| crystal | space group | functional | result | experiment |
|---|---|---|---|---|
| orthorhombic S1 Se1 Si1 | Ima2, orthorhombic | r²SCAN+rVV10 | calculated density 2.91 g cm⁻³ | S1 Se1 Si1 (phase not stated): density 2.67 g/cm³ (orthorhombic, shock-synthesised, X-ray density) |
| cubic Ra2InRuO6 (radium indium ruthenium oxide) | Fm-3m, cubic | r²SCAN | site-averaged Ru spin moment (incl. induced contributions) 2.93 Bohr magnetons | - |
| orthorhombic Fe1 Sb1 Se1 | Pmn21, orthorhombic | r²SCAN | average volume per atom 18.9 Å^3/atom | - |
| RbMgMnCl5 | C2/c | r²SCAN+U+rVV10 | effective mass of holes at 8° to the bc-plane normal 3.4 m₀; hole effective mass at 8° from the c axis 9.1 m₀ | - |